| crystal | symmetry | system | theory | remark | θD^el [K] |
|---|---|---|---|---|---|
| orthorhombic HfVN2 (hafnium vanadium nitride) | Pmmn | - | PBE | - | 570.7 |
| RuCuAl2 | P4/mmm | - | PBE | - | 489.2 |
| MnZn2S3 | I-4m2 | - | MACE-MPA-0 (machine-learned potential) | - | 295.1 |
| rhombohedral ordered AlP0.6As0.4 | R3m | - | PET-OMat-S (machine-learned potential) | - | 461.1 |
| orthorhombic ordered InP0.25As0.75 | Pmm2 | - | GFN1-xTB (tight binding) | - | 187.0 |
| orthorhombic Ga3Sb2As | Imm2 | - | PBEsol | - | 273.6 |
| tetragonal Na2MgF4 (sodium magnesium fluoride) | I4/mmm | - | PBEsol | - | 490.5 |
| ZnSiO3 | Pnma | - | rigid-ion Morse (force field) | - | 750.3 |
| orthorhombic SrPbTi2O6 (strontium lead titanium oxide) | Pmm2 | - | PBEsol | - | 480.8 |
| orthorhombic Al5PAs2Sb2 | Imm2 | - | SevenNet-l3i5 (machine-learned potential) | - | 306.4 |
| orthorhombic Ga4PAs2Sb | Amm2 | - | PBE | doubtful | 313.5 |
| tetragonal CdCuO2 (cadmium copper oxide) | P-4m2 | - | PBEsol | - | 303.6 |
| tetragonal VNbC2 (vanadium niobium carbide) | P4/mmm | constrained to the TaNbC2 lattice | PBEsol | - | 770.6 |
| rhombohedral MgGeN2 | R-3m | - | WC | - | 818.0 |
| trigonal Mg3P2 (magnesium phosphide) | P-3m1 | - | PW91 | - | 432.2 |
| monoclinic Ga2Al2SbAs3 | Cm | - | PET-OMat-S (machine-learned potential) | - | 321.2 |